Calculated properties

formula	system	theory	remark	co-adsorption energy of the two reactant molecules (negative if bound) [eV]
(10-10) α-quartz SiO2 bearing 7.6 vicinal OH groups per nm²	etch step (*O)3SiF + HF(g) + NH3(g) → (*O)2SiF2 + *OH + NH3(g) (HF breaking the Si-O back bond, with NH3 as the proton's relay), 1.31 nm² supercell	HSE06-D3(BJ)//r²SCAN+rVV10 with a ωB97M-V cluster correction	not checked against measurements; a proton is already shared or passed in the adsorbed state; the reference surface relaxed to a lower form	-1.91